Task: estimate the r2SCAN+U, averaged at 300 K result for MnCoTl2O6 (P21/c, #14).
Answer: avg. mh* 1.22 m_0

Q: What does r2SCAN+U, averaged at 300 K give for MnNiTl2O6 (P21/c, #14)?
A: The avg. mh* is 1.53 m_0.